Computed values

Formula  Space group  Case  Method  Remark  Result
dehydrated amorphous SiO₂ with strained, exposed Si sites and 1.4 free OH/nm²  -  intact adsorbed butanal, θ = 0.69 nm⁻²  r²SCAN on r²SCAN+rVV10 geometries  one small patch, and a learned potential made the glass; the surface is metastable, as it has a lower form; at best metastable, as a reacted form is lower  change in the vacuum energy level from the adsorbate-free to the adsorbate-covered surface -1.21 eV
O_i point defect near the interface of a-Al₂O₃ on a-InGaZnO₄  -  amorphous InGaZnO₄ layer, 0.5 Å away from interface 1, bonded to 1 oxygen when the charge is +2, and to 2 gallium and 1 zinc when it is -2, Fermi level at the top of the valence band of amorphous InGaZnO₄, with respect to O₂ molecules  r²SCAN  one site in one model; includes a wider rearrangement of the stack; the defect moves or rebonds away from this site; not converged with the cell's size; not checked against measurements  E_form(q = -2) 2.14 eV
HfO₂:(La,Ta) in the polar Pca2₁ phase, on 3.12% and 3.12% of cation sites respectively  -  zero stress, single Hf₃₀LaTaO₆₄ SQS, lowest-energy unconstrained switching path found, 32 f.u. reversed  HSE06 on r²SCAN+rVV10 geometries  not checked against measurements  polarization switching barrier 68.2 meV per formula unit
a-Ga-Zn-O (cation ratio Ga:Zn = 1:1)  -  Ga atom (bonded to 4 O at 1.80 to 1.86 Å), pristine, quenched model 2  r²SCAN  such values missed their lab check; a learned potential made the glass  ⁷¹Ga NMR quadrupolar coupling parameter C_Q 9.5 MHz; EFG asymmetry parameter η 0.40
gaseous InH2(iPr)  -  name: dihydrido(isopropyl)indium  binary-encounter-Bethe (BEB) theory on Hartree-Fock orbitals with an ωB97M-V threshold  not checked against measurements  total electron ionization cross section at 70 eV 13.2 Å²; total electron ionization cross section at 100 eV 12.8 Å²; total electron ionization cross section at 200 eV 10.2 Å²; total electron ionization cross section at 500 eV 6.10 Å²; total electron ionization cross section at 1000 eV 3.74 Å²
a-In-Zn-O (cation ratio In:Zn = 1:3)  -  Zn atom (bonded to 4 O at 1.94 to 2.08 Å) (the lower in coupling of 2 such), pristine, quenched model 4  r²SCAN with semicore states  such values missed their lab check; a learned potential made the glass  ⁶⁷Zn quadrupole coupling C_Q (eQV_zz/h) 19.8 MHz
4H-SiC  P6₃mc  V_Si-P_C complex, h site of C, k site of Si, net magnetization 1 μB in the -2 charge state and 0 μB in the -3 charge state, -3 charge state in a metastable structure  DD-r²SCAN  the same atoms are lower as another defect  (3−/2−) defect level above the top of the valence band 2.95 eV; (3−/2−) defect level below the bottom of the conduction band 0.55 eV
gas-phase oxidative-addition pathway from Pt(PF₃)₃ + H₂ to PtH₂(PF₃)₃  -  -  PW6B95-D3(BJ)//ωB97X-D3(BJ)  the same calculation in ωB97M-V missed its lab check on activation energies; part of the path wasn't followed, so the barrier may be higher  singlet TS enthalpy at 298 K with respect to the isolated reactants (step 2 of 2) 38.1 kJ/mol
reaction Ir(EtCp)* + H* → Ir* + EtCpH* on Al/Ir-terminated IrAl(110)  -  EtCpH: 1-ethylcyclopentadiene  harmonic transition-state theory on RPBE//rev-vdW-DF2  a much lower path may exist; DFT didn't follow the whole path  log10 of the forward rate constant in s⁻¹ at 200 °C, per site at unit coverages -14.2; log10 of the forward rate constant in s⁻¹ at 300 °C, per site at unit coverages -9.7; log10 of the forward rate constant in s⁻¹ at 400 °C, per site at unit coverages -6.5; log10 of the reverse rate constant in s⁻¹ at 300 °C, per site at unit coverages 5.1
MoOI adsorbed on Si-terminated Mo3Si(110)  -  -  detailed balance with unit sticking on rev-vdW-DF2  this method missed its lab check on binding energies  log10 k_des (s⁻¹) at 200 °C -39.2; log10 k_des (s⁻¹) at 300 °C -29.1; log10 k_des (s⁻¹) at 400 °C -22.1
gaseous WCl2(NH2)4  -  -  PBE0-D3(BJ)  -  shortest W-Cl distance, centre to ligand 2.358 Å; upper end of the range of central W to ligand Cl distances 2.405 Å; shortest W-N distance, centre to ligand 1.935 Å; upper end of the range of central W to ligand N distances 1.976 Å; intrinsic atomic orbital charge on the central W 1.65 e; Q_Bader of the central W 2.79 e
reaction Ir(C₂H₅)F₅* + H* → IrF₅* + C₂H₆* on the Ir(111) surface  -  -  rev-vdW-DF2  this method missed its lab check; the saddle is only one stage's, and another may be higher; DFT didn't follow the whole path; further bonds break past the saddle  activation energy relative to the separately adsorbed reactants 1.08 eV
splitting of Ti(NH₃)I₃* into TiI₃* + NH₃* on the mixed nitrogen/titanium-terminated TiN(100) surface  -  -  harmonic transition-state theory on r²SCAN+rVV10//rev-vdW-DF2  the same calculation in rev-vdW-DF2 missed its lab check on barriers; the saddle has no imaginary mode on a rigid slab  log10 kf(200 °C) in s⁻¹ 7.6; log10 kf(300 °C) in s⁻¹ 8.5; log10 kf(400 °C) in s⁻¹ 9.1
Pca2_1 HfO₂ (100) slab in vacuum (6 cation layers)  -  polar c axis, 1 O replaced with Cl (2 Cl per O) on each face of a 25 Å² surface cell  r²SCAN+rVV10  not checked against measurements; the k-mesh can miss a band edge  E_vac − E_CBM(bulk) averaged over both faces 3.64 eV
amorphous InGaZnO₄  -  Ga atom (bonded to 4 O; 3.51 Å from the defect) at an O vacancy (charge 0; the missing O was bonded to 1 In, 1 Ga and 2 Zn; nearest metals Ga at 1.5 Å, Zn at 1.7 Å, In at 2.3 Å, Zn at 2.6 Å and Zn at 3.3 Å)  LAK on r²SCAN geometries  such values missed their lab check; a learned potential made the glass  ⁷¹Ga NMR quadrupolar coupling parameter C_Q -12.3 MHz
Pca2_1 ZrO₂ (001) slab in vacuum (4 cation layers)  -  polar axis along c, 1×2 supercell, 1 O²⁻ transferred from the negative to the positive surface per 53 Å²  r²SCAN+rVV10  not checked against measurements; it may have no barrier to the lower form; only metastable  surface stress component parallel to the 5.06 Å lattice vector (positive = tensile) 0.44 N/m; surface stress f⊥ (perpendicular to the 5.06 Å cell edge, positive for tension) -0.65 N/m; shear surface stress abs(f12) (axis 1 along the 5.06 Å lattice vector) 0.26 N/m